DFT results

## ZrSiO4 in F-43m, no. 216
SCAN results
remark: doubtful: it includes the strain energy of another functional's geometry
formation enthalpy: -3.27 eV per atom
lab value: ZrSiO4 (zircon, I41/amd): formation enthalpy -3.51 eV/atom (298 K)

## yuanjiangite (AuSn), +1.5% shear strain between [0001] and [11-20]
PBE results
remark: doubtful: the differences between the cells may be largely numerical noise or rounding; without LO-TO splitting
highest-frequency Γ mode without LO–TO splitting: 151 cm-1

## ordered Mg0.5Zn0.5O in P4/mmm, no. 123, +1% uniaxial strain along [100]
LDA results
cell parameter along the c axis: 4.175 Å
ρ: 5.442 g/cm3
mean nearest-neighbor separation: 2.087 Å
minimum first-shell distance around Mg: 2.087 Å
longest Mg bond length in the first coordination shell: 2.109 Å
mean transverse normal strain: -0.254 %

## ordered Ge0.25Si0.75 in Cm, no. 8, +2% uniaxial strain along [001], other dimensions held
PBE results
conduction-band effective mass: 0.24 m_0